2H-aluminum nitride, Mg–Si complex (Mg_{Al}–Si_{Al}), charge +1, spin 1/2, about C1 symmetry, nucleus: Al with 4 N at 1.89 to 1.90 Å, 2.87 Å from the atom with the most spin
functional: DD-PBE0 on HSE06 geometries
remark: rough, as it's sensitive to the k-mesh; the isotropic part lacks core polarization
²⁷Al Fermi contact coupling A_iso: 8.88 MHz
²⁷Al dipolar hyperfine coupling b (A∥ = a_iso + 2b): 0.44 MHz

α-alumina (space group R-3c, #167), Zr–Zr complex (Zr_{Al}–Zr_{Al}), charge +1, spin 1/2, about D3 symmetry, nucleus: Al with 6 O at 1.81 to 2.00 Å, 2.93 Å from the atom with the most spin, mean of 6 alike
functional: r²SCAN on HSE06 geometries
remark: the isotropic part lacks core polarization
²⁷Al Fermi contact coupling A_iso: 3.06 MHz
²⁷Al dipolar hyperfine coupling b (A∥ = a_iso + 2b): 0.39 MHz